Computed values

With rev-vdW-DF2//r2SCAN+rVV10, we obtain for CF₂ on α-quartz SiO₂(0001) with 9.7 geminal silanols per nm² (non-dissociative adsorption, θ = 0.70 nm⁻²) (remark: the same calculation in r2SCAN+rVV10 missed its lab check; at best metastable, as a reacted form is lower in r2SCAN+rVV10) an electronic adsorption energy ΔE_ads, exothermic negative of -0.31 eV.
With rev-vdW-DF2//r2SCAN+rVV10, we obtain for the reaction [C4H9S]* + MoO2Cl2 → Cl* + [C4H9S]MoO2Cl at a full inhibitor layer of butanethiol (bound by BuSH → C4H9S* + H*; 0.8 per nm²) on bare a-HfO₂ (1.19 nm² surface unit cell) (remark: not checked against measurements; in the adsorbed product the ligand only bridges to the surface; one patch of a glass that a learned potential made) a reaction energy to the adsorbed products, relative to the separated reactants of -1.55 eV.
Calculations on the reaction GeH4(g) + Cl* → GeH3* + HCl(g) (exchange with a surface group; the two bonds swap partners) at a surface Si atom on Si(001)-(2×1)-Cl surface (surface cell area 2.36 nm²) with HSE06-D3(BJ)//r2SCAN+rVV10 (remark: not checked against measurements) yield an E_ads before reaction (negative = bound) of -0.18 eV, a ΔE_rxn from the separated reactants to the separated products of 0.33 eV and an E_rxn with the gaseous product still adsorbed, relative to the separated reactants of 0.46 eV.
Calculations on the gas-phase dissociative electron attachment e⁻ + SiH2BrI → SiHBrI⁻ + H with ωB97M-V//ωB97X-D3(BJ) (remark: not checked against measurements) yield a thermochemical threshold at 0 K of 0.99 eV.
With PW6B95-D3(BJ)//ωB97X-D3(BJ), we obtain for the reaction of In(CH₃)₃ with SiHCl₃ to form In(SiCl₃)(CH₃)₂ and CH₄ in the gas phase (remark: not checked against measurements) a Δ_rH(298 K) of -67.2 kJ/mol.
With detailed balance with unit sticking on r2SCAN+rVV10//rev-vdW-DF2, we obtain for MoOF2 adsorbed on Mo(110) (remark: the same calculation in rev-vdW-DF2 missed its lab check on binding energies; some starts fell apart, so it may be short-lived) a log10 of the rate constant for desorption in s⁻¹ at 200 °C of -30.2, a log10 of the rate constant for desorption in s⁻¹ at 300 °C of -21.8 and a log10 of the rate constant for desorption in s⁻¹ at 400 °C of -15.9.
Calculations on GaN(0001), with OH on three in four of the top Ga atoms and H2O on the rest, after replacing 5.7 OH per nm² by Cl (1.05 nm² cell) with HSE06//r2SCAN+rVV10 (remark: a rebuilt layer, which a real surface needn't reach; the polar slab has an unscreened field; the starting surface has a lower form) yield an E_vac(modified) − E_vac(unmodified), each relative to the potential deep in the slab of 0.84 eV.
Calculations on a Ga atom (bonded to 4 O; 3.62 Å from the defect) at an O vacancy (charge +2; the missing O was bonded to 1 In and 2 Ga; nearest metals Ga at 1.6 Å, Ga at 2.1 Å, In at 2.3 Å, In at 3.3 Å and Zn at 3.6 Å) in a-InGaZnO₄ model prepared by cooling at 270 K/ps with LAK on r2SCAN geometries (remark: such values missed their lab check; a learned potential made the glass; includes a lasting rearrangement of the glass) yield a C_Q (e²qQ/h) of ⁷¹Ga of 17.6 MHz.